| formula | space group | system | theory | remark | result |
|---|---|---|---|---|---|
| cubic BiCu4Mg | No. 216 | As atom occupying a Bi lattice site, 1 in 4 | r²SCAN | - | near-Fermi-level density of states (DOS, window half-width ≈ 0.4 eV) 0.315 states/eV per atom |
| Sn3Ge4 | R-3m | As substituting for Ge (site 2 of 4), 1 in 24 | HSE06 | doubtful: it includes the strain energy of another functional's geometry | ΔE_sub 0.31 eV |